Simulation summary

Formula, System, Theory, Remark, Relative energy with respect to the wurtzite phase [meV per formula unit]
rock salt-type Ga₀.₇₅Sc₀.₂₅N:La (2.08% of cations), "zero external stress, random alloy modelled by one Ga₃₅Sc₁₂LaN₄₈ SQS", HSE06 on r²SCAN+rVV10 geometries, the same calculation in r2SCAN+rVV10 missed its lab check, 548.1
rock salt GaN with Mg on 25% of the cation sites and Nb on 12.5% of the cation sites, "stress-free, one quasi-random Ga30Mg12Nb6N48 cell", DFT-LDA, the same calculation in r2SCAN+rVV10 missed its lab check, 349.3